First-principles data

## ZrHf3O (#221), N_O defect, 1 in 8
r2SCAN results
lattice constant a: 4.509 Å
average distance from the dopant site to its 6 nearest neighbors: 2.231 Å
change in average atomic volume: 0.017 %

## hexagonal molybdenum disilicide, Hf_Mo defect, 1 in 9
r2SCAN results
lattice constant a: 4.643 Å
unit-cell parameter c: 6.548 Å
average distance from the dopant site to its 10 nearest neighbors: 2.669 Å
change in average atomic volume: 2.008 %

## BaAgBi (P63/mmc), Sb substituting for Bi, 1 in 8
r2SCAN results
lattice constant a: 4.967 Å
unit-cell parameter c: 9.337 Å
average distance from the dopant site to its 3 nearest neighbors: 2.798 Å
change in average atomic volume: -0.610 %

## titanium trialuminide, (111)-cut slab, about 11 Å thick
PBEsol results
lattice constant a: 5.584 Å
mean nearest-neighbour (NN) spacing: 2.721 Å
thickness between the outermost atoms: 9.493 Å

## copper
r2SCAN results
lattice constant a: 3.575 Å
experiment: a = 3.61 Å (cubic)

## Co5Fe (#189), Cu_Fe defect, 1 in 6
r2SCAN results
lattice constant a: 4.288 Å
unit-cell parameter c: 4.072 Å
average distance from the dopant site to its 12 nearest neighbors: 2.468 Å
change in average atomic volume: 0.141 %

## hexagonal tungsten carbide, Re_W defect, 1 in 18
r2SCAN results
lattice constant a: 2.909 Å
unit-cell parameter c: 2.833 Å
average distance from the dopant site to its 6 nearest neighbors: 2.183 Å
change in average atomic volume: -0.297 %

## CsCl-type cobalt monosilicide, Au_Co defect, 3.7% Au
r2SCAN results
lattice constant a: 2.782 Å
average distance from the dopant site to its 8 nearest neighbors: 2.532 Å
change in average atomic volume: 2.047 %

## Ca2Pd6As3 (P-62m)
r2SCAN results
lattice constant a: 7.350 Å
unit-cell parameter c: 4.354 Å
crystallographic density D_x: 7.691 g cm⁻³
mean nearest-neighbour (NN) spacing: 2.558 Å
minimum atomic pair distance r_min: 2.460 Å

## PbSi3 (#115), In_Pb defect, 1 in 8
r2SCAN results
lattice constant a: 4.050 Å
unit-cell parameter c: 5.901 Å
average distance from the dopant site to its 4 nearest neighbors: 2.564 Å
change in average atomic volume: -0.469 %

## W3GeSi5 (#42)
r2SCAN results
lattice constant a: 4.570 Å
b: 13.71 Å
unit-cell parameter c: 7.863 Å

## Ba3MgO (Pm-3m), Sn substituting for Mg, 1 in 8
r2SCAN results
lattice constant a: 5.578 Å
average distance from the dopant site to its 12 nearest neighbors: 3.868 Å
change in average atomic volume: -0.601 %

## Zn6Cu5 (#71)
PBEsol results
lattice constant a: 3.966 Å
b: 6.220 Å
unit-cell parameter c: 11.44 Å

## α-cristobalite silica, Nb_Si defect, 25% Nb
HSE06 results
lattice constant a: 5.266 Å
unit-cell parameter c: 7.992 Å
average distance from the dopant site to its 4 nearest neighbors: 1.896 Å
change in average atomic volume: 20.95 %

## HgPb2O2Cl2 (#12)
r2SCAN results
lattice constant a: 11.90 Å
b: 3.928 Å
unit-cell parameter c: 7.974 Å
crystallographic density D_x: 7.646 g cm⁻³
mean nearest-neighbour (NN) spacing: 2.427 Å
conventional unit-cell parameter β: 123.2 degrees

## In5P2AsSb2 (#8), O_P defect, 1 in 6
r2SCAN results
lattice constant a: 7.500 Å
b: 21.81 Å
unit-cell parameter c: 4.370 Å
average distance from the dopant site to its 4 nearest neighbors: 2.313 Å
change in average atomic volume: -2.469 %